Computed values

Mg on Sc's site at the antiphase boundary on (111) in Al3Sc (Pm-3m) (with a shift of 1/2[1-10]) was studied in r2SCAN (VASP), where its relaxation volume at a bulk-like site far from the fault plane equals 0.9 Å^3. Within r²SCAN, N(C)-V(C) in β-SiC (in its lowest form at each charge) (remark: not checked against measurements) is found to have a trace of the relaxation volume tensor for q = +1, E_F at the VBM of -4.7 Å^3, a charge-state +1 relaxation volume, Fermi level pinned to the conduction band edge of -5.1 Å^3, a biaxial strain coefficient of the defect formation energy ((001) plane, tensile positive), lowest value over all orientations, charge state +1, Fermi energy at the valence-band edge of -31 meV/%, a biaxial strain coefficient of the defect formation energy ((001) plane, tensile positive), highest value over all orientations, charge state +1, Fermi energy at the valence-band edge of 329 meV/%, a dE_f/dε for uniaxial stress ∥ [110] (ε > 0 in tension, q = +1, E_F = E_VBM, min. over orientations) of -36 meV/% and a maximum strain derivative of the defect formation energy over orientations, uniaxial tension along [110], charge state +1, Fermi level at the VBM of 184 meV/%. H(i)-H(i) in baddeleyite (ZrO2) (in its lowest form at each charge) was studied in DD-r2SCAN (remark: not checked against measurements), where its relaxation volume of the defect with charge 0 equals 3.5 Å^3, its rate of change of formation energy with (001) in-plane biaxial tensile strain at charge 0 equals -61 meV/% and its formation energy change per unit tensile strain under [100] uniaxial stress, defect charge 0 equals -6 meV/%. Within r²SCAN, the P(i) defect in alpha-Al2O3 (in the lowest form on its migration path) (remark: a rival form or path lies close; not checked against measurements) is found to have a trace of the relaxation volume tensor for q = -1, E_F at the VBM of 24.2 Å^3 and a charge-state -1 relaxation volume, Fermi level pinned to the conduction band edge of 16.3 Å^3. The O(i) defect in alpha-Ta (in the lowest form on its migration path) was studied in RPBE (remark: the same calculation in PBEsol missed its lab check), where its Ω_rel equals 6.8 Å^3. F(O)-H(i) in cubic Y2O3 (Ia-3, no. 206) (in its lowest form at each charge) was studied in HSE (remark: not checked against measurements), where its trace of the relaxation volume tensor for q = -1, E_F at the VBM equals 6.3 Å^3 and its charge-state -1 relaxation volume, Fermi level pinned to the conduction band edge equals 1.7 Å^3. Within r²SCAN, the Nb(Co) defect in CoSi (P2_13, no. 198) (remark: it's magnetic in only some functionals) is found to have a relaxation volume V_rel calculated with a supercell of 216 lattice sites of 14.6 Å^3, a separation between the defect atom and its nearest Si neighbour of 2.40 Å, a Bader net charge of the niobium atom forming the defect of 0.81 e and a local magnetic moment of the Nb defect atom, positive when parallel to the cell's total moment of 0.50 μB. H(i)-H(i) in AlN (in its lowest form at each charge) was studied in HSE (remark: the pair may not be bound; not checked against measurements), where its trace of the relaxation volume tensor for q = -2, E_F at the VBM equals 8.2 Å^3, its charge-state -2 relaxation volume, Fermi level pinned to the conduction band edge equals -5.8 Å^3, its biaxial strain coefficient of the formation energy ((001) plane, tensile strain positive) in charge state -2, Fermi energy at the valence-band maximum equals -287 meV/% and its formation energy change per unit tensile strain under [100] uniaxial stress, q = -2, E_F at the valence band maximum equals -102 meV/%. Within r²SCAN, the C(Si) defect in Ti5Si3 (P6_3/mcm, no. 193) is found to have a relaxation volume V_rel calculated with a supercell of 192 lattice sites of -11.2 Å^3, a separation between the defect atom and its nearest Ti neighbour of 2.26 Å and a displacement of the C defect atom from its site center of 0.23 Å. Within HSE, C(O)-H(i) in monoclinic Ga2O3 (in its lowest form at each charge) (remark: not checked against measurements) is found to have a trace of the relaxation volume tensor for q = -1, E_F at the VBM of 8.4 Å^3, a charge-state -1 relaxation volume, Fermi level pinned to the conduction band edge of 1.0 Å^3, a biaxial strain coefficient of the formation energy ((001) plane, tensile strain positive) in charge state -1, Fermi energy at the valence-band maximum of -116 meV/% and a formation energy change per unit tensile strain under [100] uniaxial stress, q = -1, E_F at the valence band maximum of -39 meV/%. Si(In)-V(O) in bixbyite In2O3 (Ia-3, no. 206) (in its lowest form at each charge) was studied in HSE (remark: an unsure charge correction; not checked against measurements), where its trace of the relaxation volume tensor for q = +3, E_F at the VBM equals -3.1 Å^3 and its charge-state +3 relaxation volume, Fermi level pinned to the conduction band edge equals 14.8 Å^3. Within GGA-PBEsol, the B(i) defect in GaN (in the lowest form on its migration path) (remark: a rival form or path lies close; not checked against measurements) is found to have a trace of the relaxation volume tensor for q = +3, E_F at the VBM of 13.3 Å^3 and a charge-state +3 relaxation volume, Fermi level pinned to the conduction band edge of 30.1 Å^3. Within DD-r2SCAN, As on Ge's site next to a vacancy of Ge in rutile GeO2 (P42/mnm) (in its lowest form at each charge) (remark: not checked against measurements) is found to have a trace of the relaxation volume tensor for q = -3, E_F at the VBM of 5.7 Å^3, a charge-state -3 relaxation volume, Fermi level pinned to the conduction band edge of -19.4 Å^3, a biaxial strain coefficient of the formation energy ((001) plane, tensile strain positive) in charge state -3, Fermi energy at the valence-band maximum of -199 meV/% and a formation energy change per unit tensile strain under [100] uniaxial stress, q = -3, E_F at the valence band maximum of -52 meV/%. The O(i) defect in InGaZnO4 (P2/m, no. 10) (with its cations ordered, in its lowest form at each charge) was studied in HSE (remark: not checked against measurements), where its trace of the relaxation volume tensor for q = +1, E_F at the VBM equals 14.5 Å^3 and its charge-state +1 relaxation volume, Fermi level pinned to the conduction band edge equals 18.2 Å^3. Within r²SCAN, the Cr(Ir) defect in Ir (Fm-3m, no. 225) (remark: it's magnetic in only some functionals) is found to have a relaxation volume V_rel calculated with a supercell of 216 lattice sites of -1.7 Å^3, a separation between the defect atom and its nearest Ir neighbour of 2.70 Å, a Bader net charge of the chromium atom forming the defect of 1.13 e and a local magnetic moment of the Cr defect atom, positive when parallel to the cell's total moment of 2.21 μB. The V(O) defect in polar orthorhombic HfO2 (Pca2_1, no. 29) (in its lowest form at each charge) was studied in r²SCAN (remark: not checked against measurements), where its trace of the relaxation volume tensor for q = +2, E_F at the VBM equals 0.5 Å^3, its charge-state +2 relaxation volume, Fermi level pinned to the conduction band edge equals 4.1 Å^3, its biaxial strain coefficient of the formation energy ((001) plane, tensile strain positive) in charge state +2, Fermi energy at the valence-band maximum equals -72 meV/% and its formation energy change per unit tensile strain under [100] uniaxial stress, q = +2, E_F at the valence band maximum equals -22 meV/%. The O(i) defect in Au (in the lowest form on its migration path) was studied in r²SCAN (remark: the same calculation in PBEsol missed its lab check), where its Ω_rel equals 14.2 Å^3. Within HSE, In(Si)-N(Si) in Si (in its lowest form at each charge) is found to have a relaxation volume of the defect with charge 0 of -14.0 Å^3, a rate of change of formation energy with (001) in-plane biaxial tensile strain at charge 0 of 108 meV/%, a rate of change of the formation energy with uniaxial-stress tensile strain along [110], q = 0, lowest value over orientations of 39 meV/% and a rate of change of the formation energy with uniaxial-stress tensile strain along [110], q = 0, highest value over orientations of 62 meV/%. Within r²SCAN, off-center Cl on Cu's site in Cu2Al3 (P-3m1) is found to have a relaxation volume V_rel calculated with a supercell of 180 lattice sites of 17.5 Å^3, a separation between the defect atom and its nearest Al neighbour of 2.17 Å and a displacement of the Cl defect atom from its site center of 1.07 Å. The Cr(Si) defect in α-quartz SiO2 (P3_221, no. 154) (in its lowest form at each charge) was studied in HSE (remark: not checked against measurements), where its relaxation volume of the defect with charge 0 equals 6.1 Å^3. Within HSE, the Ag(i) defect in Ge (in the lowest form on its migration path) (remark: the same calculation in r2SCAN missed its lab check) is found to have a trace of the relaxation volume tensor for q = +1, E_F at the VBM of 18.6 Å^3 and a charge-state +1 relaxation volume, Fermi level pinned to the conduction band edge of 26.7 Å^3. Within r²SCAN, interstitial Cl in Ta2Si (I4/mcm) is found to have a relaxation volume V_rel calculated with a supercell of 192 lattice sites of 21.3 Å^3, a separation between the defect atom and its nearest Ta neighbour of 2.23 Å and a Bader net charge of the chlorine atom forming the defect of -1.04 e. Within r²SCAN, Cu on Ga's site next to O on As's site in zinc-blende GaAs (F-43m) (in its lowest form at each charge) is found to have a trace of the relaxation volume tensor for q = -1, E_F at the VBM of -20.7 Å^3, a charge-state -1 relaxation volume, Fermi level pinned to the conduction band edge of -38.5 Å^3, a biaxial strain coefficient of the formation energy ((001) plane, tensile strain positive) in charge state -1, Fermi energy at the valence-band maximum of 107 meV/%, a dE_f/dε for uniaxial stress ∥ [110] (ε > 0 in tension, q = -1, E_F = E_VBM, min. over orientations) of 29 meV/% and a maximum strain derivative of the defect formation energy over orientations, uniaxial tension along [110], charge state -1, Fermi level at the VBM of 76 meV/%. Within GGA-PBEsol, Ta on W's site in W (Im-3m) (remark: this method missed its lab check) is found to have an Ω_rel of 1.6 Å^3, a strain derivative of the formation energy under tensile biaxial strain in the (110) plane of -37 meV/% and a strain coefficient of the formation energy for uniaxial stress along [100], tension positive of -14 meV/%. The Na(C) defect in C (Fd-3m, no. 227) (in its lowest form at each charge) was studied in DD-r2SCAN, where its relaxation volume of the defect with charge 0 equals 10.3 Å^3, its rate of change of formation energy with (001) in-plane biaxial tensile strain at charge 0 equals -540 meV/% and its formation energy change per unit tensile strain under [110] uniaxial stress, defect charge 0 equals -267 meV/%. O substituting for Au in an off-center position in AuAl (P2_1/m, no. 11) (the 2e Au site whose nearest neighbor is Al at 2.61 Å, cell with β = 92°) was studied in r²SCAN, where its relaxation volume V_rel calculated with a supercell of 240 lattice sites equals -4.7 Å^3, its separation between the defect atom and its nearest Al neighbour equals 1.80 Å, its displacement of the O defect atom from its site center equals 1.32 Å and its Bader net charge of the oxygen atom forming the defect equals -1.80 e. The Al(Ta) defect in cubic TaC was studied in GGA-PBEsol (remark: not checked against measurements), where its Ω_rel equals -2.5 Å^3, its strain derivative of the formation energy under tensile biaxial strain in the (001) plane equals 88 meV/% and its strain coefficient of the formation energy for uniaxial stress along [100], tension positive equals 38 meV/%. Interstitial H next to interstitial H in HfZrO4 (Pc) (an ordered alloy, in its lowest form at each charge) was studied in DD-r2SCAN (remark: not checked against measurements), where its relaxation volume of the defect with charge 0 equals 5.2 Å^3, its rate of change of formation energy with (001) in-plane biaxial tensile strain at charge 0 equals -119 meV/% and its formation energy change per unit tensile strain under [100] uniaxial stress, defect charge 0 equals -27 meV/%. Within HSE, Mg(Si)-O(N) in β-Si3N4 (in its lowest form at each charge) (remark: not checked against measurements) is found to have a relaxation volume of the defect with charge 0 of 7.9 Å^3. Ru(Ni)-V(Ni) in MnP-type NiSi (in the lowest form on its migration path) was studied in GGA-PBEsol (remark: a rival form or path lies close; not checked against measurements), where its Ω_rel equals 1.0 Å^3. Interstitial Al in Al3Li (Pm-3m) (Al-Al dumbbell on Al's site, oriented about ⟨001⟩) was studied in r²SCAN, where its relaxation volume V_rel calculated with a supercell of 108 lattice sites equals 46.0 Å^3. Within DD-r2SCAN, the Zn(Sn) defect in cassiterite (SnO2) (in its lowest form at each charge) (remark: not checked against measurements) is found to have a trace of the relaxation volume tensor for q = -2, E_F at the VBM of 2.6 Å^3, a charge-state -2 relaxation volume, Fermi level pinned to the conduction band edge of -14.7 Å^3, a biaxial strain coefficient of the formation energy ((001) plane, tensile strain positive) in charge state -2, Fermi energy at the valence-band maximum of -64 meV/% and a formation energy change per unit tensile strain under [100] uniaxial stress, q = -2, E_F at the valence band maximum of -13 meV/%.